monoclinic KBeCmF6 (No. 11) | DFT-r2SCAN | energy distance to the next-lowest conduction band with the same spin orientation: 0.00 eV | m_h* (DOS): 34 mₑ | effective DOS N_v (T = 300 K): 5e+21 cm^-3 | valence-band separation E_v1 − E_v2 within the VBM spin channel: 0.01 eV
calcite-type scandium borate | DFT-HSE06 | theoretical bandgap energy: 6.3 eV
Ni11In5 (P2/m) | DFT-r2SCAN | density of states at the Fermi energy: 0.62 per eV per atom
tetragonal AsBa4BiO (No. 107) | r2SCAN+rVV10 | bulk modulus K: 37 GPa